formula & space group & case & method & result \\
\hline
Bi$_2$S$_3$O$_{10}$ & C2/c, monoclinic & - & MACE-MPA-0 (machine-learned potential) & shear modulus (VRH average) 19.78 GPa; E$_{Hill}$ 49.53 GPa; Poisson's ratio (Voigt–Reuss–Hill average) 0.252; aggregate compressional wave velocity V$_P$ 3.450 km/s; v$_t$ (polycrystal) 1.987 km/s; Debye temperature derived from elastic moduli 267.0 K \\
K2S3 & Cmc21 & +0.8% uniaxial strain along [100] & DFT (PBEsol) & minimum optical phonon frequency ω$_{min}$ at the Γ point (imaginary modes negative) 62.18 1/cm; mean electronic dielectric constant ε$_∞$ 4.358; orientationally averaged refractive index in the long-wavelength limit 2.088 \\
Rh-Pd compound RhPd$_3$ & Cmmm, orthorhombic & - & DFT (PBEsol) & ρ 12.28 g/cm^3; mean nearest-neighbor separation 2.719 angstrom; a 5.438 angstrom; unit-cell parameter b 7.701 angstrom; length of lattice vector c 2.727 angstrom; ⟨d$_{NN}$⟩ (Rh site, 12-fold coordination) 2.723 angstrom \\
UPt2Ge2 & P4/nmm & - & MS-B86bl & total magnetic moment per atom 0.47 μ_B/atom \\
Ga$_5$PAs$_4$ & Imm2, orthorhombic & -1.5% biaxial strain in the (001) plane & DFT-LDA & volume per atom 21.5 Å^3/atom \\
AgAlS$_2$ (silver aluminum sulfide) & R3m, rhombohedral & - & r2SCAN meta-GGA & m$_e$* 0.21 m₀ \\
SrGeCl$_6$ & Fm$\bar{3}$m, cubic & - & r2SCAN meta-GGA & ΔE$_f$ -1.48 eV per atom \\
SnGe$_2$C$_4$Si & I$\bar{4}$, tetragonal & - & HSE06 hybrid DFT & theoretical band gap E$_g$ 2.38 eV \\
La$_4$NiO$_8$ (lanthanum nickel oxide) & Cmmm, orthorhombic & +3% shear strain between [010] and [001] & r2SCAN meta-GGA & energy relative to the unstrained structure -2.395 meV/atom; shear stress τ 2.130 GPa \\
Cr-Ru-Ir compound CrRu$_2$Ir$_6$ & C2/m, monoclinic & - & r2SCAN meta-GGA & DOS within ~0.2 eV of E$_F$ 0.864 states/eV per atom \\
Au8Li & I4/mmm & - & DFT (PBEsol) & minimum optical phonon frequency ω$_{min}$ at the Γ point (imaginary modes negative) 60.54 1/cm \\
SrCrF6 & R-3m & - & DFT-LDA & v$_t$ (polycrystal) 2.913 km/s; Debye temperature derived from elastic moduli 430.6 K \\
HfZr$_3$Mo$_2$Si$_4$ (hafnium zirconium molybdenum silicide) & Amm2, orthorhombic & +2% biaxial strain in the (001) plane & HSE12 & DOS within ~0.2 eV of E$_F$ 0.254 states/eV per atom; energy relative to the unstrained structure 14.58 meV/atom; mean biaxial stress (tension positive) 6.649 GPa \\
RaSrCaFeO$_6$ & F$\bar{4}$3m, cubic & - & DFT (PBEsol) & theoretical band gap E$_g$ 0.00 eV \\
UCu$_2$P$_2$O$_{10}$ & C2/m, monoclinic & - & HLE17 & total magnetic moment per atom 0.00 μ_B/atom \\
Mg$_2$ZrTiPt$_4$Bi$_4$ & I$\bar{4}$, tetragonal & - & r2SCAN meta-GGA & ρ 11.18 g/cm^3; mean nearest-neighbor separation 2.750 angstrom; a 6.440 angstrom; length of lattice vector c 12.92 angstrom; ⟨d$_{NN}$⟩ (Pt site, 8-fold coordination) 2.795 angstrom \\